First-principles data

Q: What does RPA@PBEsol//r2SCAN+rVV10 give for SiMe3(OMe) adsorbed on α-cristobalite SiO2(101) with 2.4 OSiMe3 and 2.4 OH per nm² (adsorbed without dissociation, 0.61/nm²) (remark: not checked against measurements; distant slab atoms move, so it may depend on the cell's size; one of several forms of this termination)?
A: The adsorption energy (negative if bound) is -0.37 eV.

Task: estimate the vdW-DF2 result for SiH4 adsorbed on bare NiSi(010), in the setting Pnma, whose b is the shortest axis (coverage 0.89 per nm², intact) (remark: not checked against measurements; the thin slab distorts; the surface is metastable, as it has a lower form; at best metastable, as a reacted form is lower in r2SCAN+rVV10).
Answer: adsorption energy (negative if bound) 0.09 eV

Task: estimate the r2SCAN+rVV10 result for SOCl2 adsorbed on fluorinated monoclinic HfO2(-111), with 18.3 F per nm² (coverage 0.76 per nm², intact) (remark: not checked against measurements; the surface is metastable, as it has a lower form; a bond of the surface opens).
Answer: adsorption energy (negative if bound) -0.78 eV

Q: What does HSE06-D3//r2SCAN+rVV10 give for ZrCp(NMe2)3 adsorbed on 4H-SiC(0001), with one H on each top Si atom (adsorbed without dissociation, 1.02/nm²) (remark: not checked against measurements)?
A: The adsorption energy (negative if bound) is -0.81 eV.

Q: What does r2SCAN+rVV10 give for Si(OH)(OtBu)3 adsorbed on hydroxylated α-Al2O3(0001), with 15.3 bridging OH per nm² (adsorbed without dissociation, 0.73/nm²) (remark: not checked against measurements)?
A: The adsorption energy (negative if bound) is -1.54 eV.

Task: estimate the rev-vdW-DF2//r2SCAN+rVV10 result for SiH4/Cl-covered GaN(0001), 3 Cl per 4 top Ga (adsorbed without dissociation, 0.95/nm²) (remark: not checked against measurements; the slab has an unscreened polarization field).
Answer: adsorption energy (negative if bound) -0.15 eV

Q: What does r2SCAN+rVV10 give for MoF6 adsorbed on amorphous Si3N4 with 4.3 NH2 and 4.3 NH per nm² (coverage 0.86 per nm², intact) (remark: not checked against measurements; the gap nearly closes, so it's sensitive to the cell and method; one small patch, and a learned potential made the glass; the surface is metastable, as it has a lower form; at best metastable, as a reacted form is lower in r2SCAN+rVV10)?
A: The adsorption energy (negative if bound) is -1.23 eV.

Q: What does ωB97M-V//r2SCAN+rVV10 give for adsorption system of SiH3 on hydroxylated ZrO2(-111) (monoclinic phase), 4.5 bridging OH nm^-2 (adsorbed without dissociation, 0.75/nm²) (remark: not checked against measurements; a bond of the surface opens)?
A: The adsorption energy (negative if bound) is -1.46 eV.

Task: estimate the rev-vdW-DF2//r2SCAN+rVV10 result for AlMe3 adsorbed on hydroxylated MgO(111), with 13.1 bridging OH per nm² (adsorbed without dissociation, 1.09/nm²) (remark: not checked against measurements; counts from the monomer, though the vapour can be largely dimers).
Answer: adsorption energy (negative if bound) -1.47 eV

Q: What does r2SCAN+rVV10//rev-vdW-DF2 give for cyclo[C(CHCH2)CHCHCHCHCH] adsorbed on Mo(111) (remark: the same calculation in rev-vdW-DF2 missed its lab check)?
A: The adsorption energy (negative if bound) is -3.64 eV and the formation energy (against CH4(g) and H2(g)) is 6.49 eV.

Task: estimate the RPBE-D3//r2SCAN+rVV10 result for atomic H adsorbed on bare Ge(111), with adatoms and rest atoms (2×2) (0.60 adsorbates per nm²) (remark: the same calculation in r2SCAN+rVV10 missed its lab check; the gap nearly closes, so it's sensitive to the cell and method).
Answer: adsorption energy (negative if bound) -2.43 eV and adsorption energy (against half a free H2 molecule) -0.14 eV

Q: What does HSE06-D3//r2SCAN+rVV10 give for SiH2Cl2 on bare hex-La2O3(0001) (adsorbed without dissociation, 0.83/nm²) (remark: not checked against measurements; at best metastable, as a reacted form is lower in r2SCAN+rVV10)?
A: The adsorption energy (negative if bound) is -1.68 eV.

Task: estimate the rev-vdW-DF2 result for Mo((CH3)3CN)2(N(CH3)2)2 adsorbed on Si-terminated tetragonal MoSi2(112) (remark: this method missed its lab check).
Answer: adsorption energy (negative if bound) -3.08 eV and formation energy (against Mo(s), CH4(g), NH3(g) and H2(g)) 7.44 eV

Task: estimate the r2SCAN+rVV10 result for SiHCl3 adsorbate on a distorted, bare cubic TaN(100) slab (adsorbed without dissociation, 0.65/nm²) (remark: this method missed its lab check; partly dissociated, with a bond stretched by over 18%; the thin slab distorts; the surface is metastable, as it has a lower form; at best metastable, as a reacted form is lower in r2SCAN+rVV10).
Answer: adsorption energy (negative if bound) -3.04 eV

Task: estimate the RPA+rSE@PBEsol//r2SCAN+rVV10 result for SiCl4 on 1 ML H-capped Si(111) (one H atop each top Si) (adsorbed without dissociation, 0.87/nm²) (remark: not checked against measurements).
Answer: adsorption energy (negative if bound) -0.27 eV

Q: What does optB88-vdW//rev-vdW-DF2 give for CH3CHO/RhAl(110) with mixed Al/Rh termination (remark: the same calculation in rev-vdW-DF2 missed its lab check)?
A: The adsorption energy (negative if bound) is -1.07 eV and the formation energy (against CH4(g), H2O(g) and H2(g)) is 1.42 eV.

Task: estimate the RPBE//rev-vdW-DF2 result for adsorbed CH2CHCHCH2 on Ru(0001) (remark: the same calculation in rev-vdW-DF2 missed its lab check).
Answer: adsorption energy (negative if bound) -1.01 eV and formation energy (against CH4(g) and H2(g)) 4.06 eV

Q: What does vdW-DF2 give for the TaI5 adsorption complex on clean Cu(111) (adsorbed without dissociation, 1.14/nm²) (remark: the same calculation in r2SCAN+rVV10 missed its lab check)?
A: The adsorption energy (negative if bound) is -1.16 eV.

Task: estimate the optB88-vdW//rev-vdW-DF2 result for Ir(EtCp)(chd) adsorbed on Ir(111) precovered with 5.0 O per nm² (1.61 nm² cell, chd: 1,3-cyclohexadiene) (remark: the same calculation in rev-vdW-DF2 missed its lab check on clean surfaces; an adsorbed state may be short-lived).
Answer: adsorption energy (negative if bound) -1.48 eV and change in adsorption energy from the clean surface (positive if weaker) -0.08 eV

Task: estimate the HSE06-D3//r2SCAN+rVV10 result for H2O on an AlN(10-10) slab terminated by one NH2 per top Al atom and one H per top N atom (adsorbed without dissociation, 1.08/nm²) (remark: not checked against measurements).
Answer: adsorption energy (negative if bound) -0.53 eV

Task: estimate the r2SCAN+rVV10 result for SiMe2(NMe2)2 adsorbed on bare α-MoO3(010) (coverage 0.77 per nm², intact) (remark: not checked against measurements; the gap nearly closes, so it's sensitive to the cell and method; at best metastable, as a reacted form is lower in r2SCAN+rVV10).
Answer: adsorption energy (negative if bound) -1.04 eV

Q: What does r2SCAN+rVV10//rev-vdW-DF2 give for Al(CH3)3 adsorbed on Al-terminated RuAl(100) precovered with 2.5 acac per nm² (1.61 nm² cell, acac: acetylacetonate) (remark: the same calculation in rev-vdW-DF2 missed its lab check on clean surfaces)?
A: The adsorption energy (negative if bound) is -1.72 eV.

Task: estimate the HSE06-D3//r2SCAN+rVV10 result for BF3 on fluorinated wurtzite ZnO(10-10) with 11.9 F/nm² (adsorbed without dissociation, 0.75/nm²) (remark: not checked against measurements; the surface is metastable, as it has a lower form).
Answer: adsorption energy (negative if bound) -0.98 eV

Q: What does optB88-vdW//rev-vdW-DF2 give for C2H2/t-WSi2(112) (Si-terminated) (remark: the same calculation in rev-vdW-DF2 missed its lab check)?
A: The adsorption energy (negative if bound) is -2.17 eV and the formation energy (against CH4(g) and H2(g)) is 2.26 eV.